Calculated properties

According to r2SCAN meta-GGA, BaCuP (space group #194) has a ρλ product along the least favorable axis of 558 ×10⁻¹⁶ Ω m². At the r2SCAN meta-GGA level, Sc2RhAl (space group #123) shows a ρλ product along the least favorable axis of 14.2 ×10⁻¹⁶ Ω m².